First-principles data

crystal  symmetry  case  functional  remark  EA [eV]
Hf3PTe3  P21/m  (010) surface, 3.8 Å film  HSE06  doubtful  4.14
cubic lithium sulphide(110) surface  -  22.1 Å film  PBEsol+D3(BJ)  -  2.12
TaInOBr₄  C2, no. 5  nanosheet, 1 layer  rVV10  -  5.20
CuC4N2H4Cl2  C2/m  sheet, 3 layers  r2SCAN+D3(BJ)-ATM  -  4.77
Li2MgZnN2  R3m  (11-20) surface, 8.7 Å film  PBEsol  -  2.82
GaYI₄  C2/m, no. 12  nanosheet, 1 layer  rVV10  -  4.13
β-strontium carbodiimide(112̄0) surface  -  5.9 Å film  r2SCAN+rVV10  -  1.28
Na₂FrAsS₄(100) surface  I4̄2m, no. 121  10.8 Å film  PBEsol  -  3.58